Simulation summary

We ran r2SCAN+rVV10, from the Fermi surface on trigonal Bi₄InSe₇ (P-3m1, no. 164) and found that its mean plasma frequency is 1.52 eV. When orthorhombic Mg₂CdTe₃ (Imm2, no. 44) (temperature: 600, bands: hse06, carriers: electrons, doping: 19) is calculated with AMSET without the carriers' screening of phonons (r2SCAN's bands fitted to HSE06's, with spin-orbit coupling), the Seebeck coefficient with 10¹⁹ electrons per cm³ at 600 K by AMSET is -176 μV/K, the peak power factor with electrons at 600 K by AMSET is 3.7 μW/(cm K²), the peak power factor with electrons at 600 K by AMSET along the best axis is 3.9 μW/(cm K²), the ratio of the best axis's peak power factor with electrons at 600 K by AMSET to the worst axis's at that doping is 1.1 and the peak figure of merit with electrons at 600 K for an assumed lattice is 0.19. We ran r2SCAN on LaGaTe2 (R-3m) and found that its density is 5.54 g/cm³, its energy above competing phases is 143 meV/atom and its cohesive energy is 3.97 eV/atom. When orthorhombic Ti₃B₄ (Immm, no. 71) is calculated with anisotropic Eliashberg theory in r2SCAN, the superconducting temperature by anisotropic Eliashberg theory in r2SCAN, with any correction for spin-orbit coupling is 0.0 K. When AgCuHgSiTe4 (I-4) is calculated with r2SCAN, the lattice thermal conductivity along a at 300 K by the Boltzmann equation in r2SCAN is 1.00 W/(m K), the lattice thermal conductivity along b at 300 K by the Boltzmann equation in r2SCAN is 1.00 W/(m K), the lattice thermal conductivity along c at 300 K by the Boltzmann equation in r2SCAN is 0.98 W/(m K), the free path beyond which half of the heat is carried at 300 K by the Boltzmann equation in r2SCAN is 80.7 nm, the mean lattice thermal conductivity with one isotope of each element at 300 K by the Boltzmann equation in r2SCAN is 1.00 W/(m K) and the lattice thermal conductivity in its best direction at 300 K by the Boltzmann equation in r2SCAN is 1.00 W/(m K). When cubic PbPo (Fm-3m, no. 225) is calculated with HSE06 with spin-orbit coupling, the calculated band gap is 0.00 eV. When orthorhombic Sc₂AlB₆ (Pbam, no. 55) is calculated with r2SCAN, the depth of absorption at 30.4 nm by TDDFT is 9.1 nm, the depth of absorption at 58.4 nm by TDDFT is 12.8 nm, the reflectance at 30.4 nm by TDDFT is 2.5 % and the reflectance at 58.4 nm by TDDFT is 24.4 %. When the orthorhombic Hf₄O (041) surface (Cmce, no. 64) is calculated with r2SCAN, the surface energy is 1.99 J/m2.